{"formula": "GeSc4Te7", "sg": "P-3m1, trigonal", "xc": "vdW-DF-cx", "hole eff. mass (directional harmonic avg.) [m_e]": 0.364}
{"formula": "SnSSe", "sg": "Cm", "case": "+2% biaxial strain in the (001) plane, other dimensions held", "xc": "DFT (LDA)", "remark": "doubtful", "hole eff. mass (directional harmonic avg.) [m_e]": 0.443}
{"formula": "W2SSeTe2", "sg": "P3m1, trigonal", "xc": "rev-vdW-DF2", "hole eff. mass (directional harmonic avg.) [m_e]": 0.868}
{"formula": "InGaP2", "sg": "P3m1", "xc": "r2SCAN+D3(BJ)", "hole eff. mass (directional harmonic avg.) [m_e]": 0.236}
{"formula": "InGaSe2", "case": "ultrathin sheet, biaxial in-plane strain ε = +0.75%", "xc": "rev-vdW-DF2", "hole eff. mass (directional harmonic avg.) [m_e]": 3.222}
{"formula": "Sn4Se5S3", "sg": "Cm, monoclinic", "case": "+1.5% uniaxial strain parallel to [001]", "xc": "PBE+D3(BJ)", "remark": "doubtful", "hole eff. mass (directional harmonic avg.) [m_e]": 1.041}
{"formula": "NaAuRe2O8", "sg": "I-4, tetragonal", "case": "at p = 4.5 GPa", "xc": "DFT-PBE", "remark": "doubtful", "hole eff. mass (directional harmonic avg.) [m_e]": 3.751}
{"formula": "Zn2SeTe", "sg": "P3m1", "xc": "DFT-PBE", "hole eff. mass (directional harmonic avg.) [m_e]": 0.196, "G_H [GPa]": 23.42, "aggregate Young's modulus Y (VRH) [GPa]": 60.42, "C11 [GPa]": 80.93, "C12 [GPa]": 34.83}